{"compound": "high-pressure delta-vanadium(V) oxide", "system": "Se at the vanadium position, substituted fraction x = 1/8", "method": "r²SCAN-L", "net spin magnetisation per cell [μB]": 1, "largest atomic spin magnetic moment [μB]": 0.173}
{"compound": "VIr₂Al₈ (001)", "space_group": "Immm", "system": "11.1 Å thick film", "method": "r²SCAN+SOC", "work function [eV]": 4.65}